{"compound": "ilmenite-type MgSnO3", "space_group": "R-3", "system": "Si incorporated on the Sn sublattice, sublattice concentration 1/8", "method": "PBE0@PBE", "calculated largest energy gap near the Fermi level [eV]": 5.271, "calculated energy of the lowest unoccupied state relative to the highest occupied state [eV]": 5.271, "measured": "MgSnO3 (phase not stated): optical gap = 3.38 eV (film, direct allowed, spray-deposited from 1:1 Mg:Sn solution, annealed at 500 C, Tauc plot)"}